Simulation summary

H-covered Si(100)-p(2×1) with all dimers doubly occupied (one H per dimer Si), Co atom (in C2HCoO2; bonded to H and 2 C, and to 3 Si of the surface) of the adsorbed product of the step Si-H* + CoCp(CO)2 → Si-Co(CO)2* + CpH, surface coverage 0.85 nm⁻²
functional: HSE06 ΔSCF on r2SCAN+rVV10 geometries
remark: not checked against measurements; the product may have lower forms; less sure for a transition metal in a compound
Co 2p3/2 binding energy shift with respect to Co bonded to 7 C in gas-phase CoCp(CO)2: -2.39 eV